gas-phase reaction MoCp2 + SiH(OSiH3)3 → MoH(Si(OSiH3)3)Cp2, second reactant: a molecular model of a hydride; surface modeled: silica
functional: PBE0-D3(BJ)//ωB97X-D3(BJ)
remark: not checked against measurements
ΔH‡ (298 K, triplet path, vs. separated reactants): 9.5 kJ mol⁻¹

homogeneous gas reaction in which RhH(CO)$_{3}$ oxidatively adds H$_{2}$S to afford RhH$_{2}$(SH)(CO)$_{3}$
functional: ωB97M-V//ωB97X-D3(BJ)
remark: this method missed its lab check on activation energies
H(TS) − H(separated reactants) at 298 K on the singlet (S = 0) surface: 35.1 kJ mol⁻¹

gas-phase ligand-exchange reaction RhF$_{6}$ + BCl$_{3}$ → RhClF$_{5}$ + BCl$_{2}$F
functional: ωB97M-V//ωB97X-D3(BJ)
remark: not checked against measurements
ΔH‡(298 K) from separated reactants on the quartet surface: -78.6 kJ mol⁻¹

gas-phase ligand exchange Cu(dmap)2 + SiH(CH3)3 → CuH(dmap) + Si(CH3)3(OCH(CH2N(CH3)2)(CH3)), dmap: 1-dimethylamino-2-propoxide
functional: r2SCAN-D4//ωB97X-D3(BJ)
remark: not checked against measurements; the saddle lies below the separated products
H(TS) − H(separated reactants) at 298 K on the doublet (S = 1/2) surface: 39.4 kJ mol⁻¹

gas-phase oxidative addition WCp2 + SiH2Cl2 → W(SiH2Cl)Cp2Cl
functional: PBE0-D3(BJ)//ωB97X-D3(BJ)
remark: the same calculation in ωB97M-V missed its lab check on activation energies; strong spin-orbit coupling is left out
ΔH‡ (298 K, triplet path, vs. separated reactants): -6.3 kJ mol⁻¹

the gas-phase protolysis WOF4 + PH3 → WO(PH2)F3 + HF
functional: r2SCAN-D4//ωB97X-D3(BJ)
remark: the same calculation in ωB97M-V missed its lab check on activation energies; the saddle lies below the separated products
H(TS) − H(separated reactants) at 298 K on the singlet (S = 0) surface: 103.2 kJ mol⁻¹

gas-phase ligand transfer Ti(CH$_{3}$CH(CH$_{3}$)O)4 + SiH$_{2}$Cl$_{2}$ -> Ti(CH$_{3}$CH(CH$_{3}$)O)3Cl + SiH$_{2}$ClOCH(CH$_{3}$)$_{2}$
functional: PBE0-D3(BJ)//ωB97X-D3(BJ)
remark: not checked against measurements
H(TS) − H(separated reactants) at 298 K on the singlet (S = 0) surface: -0.2 kJ mol⁻¹

gas-phase protolysis ScCp2Cl + CH3OH → Sc(CH3O)CpCl + CpH
functional: r2SCAN-D4//ωB97X-D3(BJ)
remark: the same calculation in ωB97M-V missed its lab check on activation energies; the saddle lies below the separated products
H(TS) − H(separated reactants) at 298 K on the singlet (S = 0) surface: 3.8 kJ mol⁻¹

the gas-phase protolysis Ga(CH3)(NH2)2 + NH3 → Ga(NH2)3 + CH4
functional: PW6B95-D3(BJ)//ωB97X-D3(BJ)
remark: the same calculation in ωB97M-V missed its lab check on activation energies
H(TS) − H(separated reactants) at 298 K on the singlet (S = 0) surface: 109.4 kJ mol⁻¹

gas-phase abstraction Al(CH3CH(CH3)O)(CH3)2 + Br → Al(CH3CH(CH3)O)(CH2)(CH3) + HBr
functional: ωB97M-V//ωB97X-D3(BJ)
remark: this method missed its lab check on activation energies; the saddle lies below the separated products
H(TS) − H(separated reactants) at 298 K on the doublet (S = 1/2) surface: 38.0 kJ mol⁻¹

gas-phase reaction Ni(acac)2 + HCOOH → Ni(HCOO)(acac) + Hacac, Hacac: acetylacetone (enol), acac: acetylacetonate
functional: r2SCAN-D4//ωB97X-D3(BJ) (ωB97X-V for some structures)
remark: the same calculation in ωB97M-V missed its lab check on activation energies; the saddle lies below the separated products; a ground state's spin is unsure
ΔH‡ (298 K, triplet path, vs. separated reactants): -6.7 kJ mol⁻¹

gas-phase abstraction reaction of SiH$_{2}$Cl$_{2}$ with GeH$_{3}$ to give SiH$_{2}$Cl and GeH$_{3}$Cl
functional: ωB97M-V//ωB97X-D3(BJ)
remark: this method missed its lab check on activation energies
H(TS) − H(separated reactants) at 298 K on the doublet (S = 1/2) surface: 98.0 kJ mol⁻¹